compound & case & theory & remark & energy relative to the bulk monoclinic (P21/c) phase and free H2O at 0 K [meV per cation] & energy of the crystal that it was cut from relative to the bulk monoclinic (P21/c) phase [meV per cation] \\
\hline
vacuum-separated Hf0.5Zr0.5O2 (100) slab containing 2 cation planes and constructed from the non-centrosymmetric orthorhombic structure (space group Pca2_1) & c as the polar axis, Hf layers alternating with Zr layers, each surface carrying 2 adsorbed H2O per 26 Å² & r2SCAN on r2SCAN+rVV10 geometries & not checked against measurements & -38.2 & 54.6 \\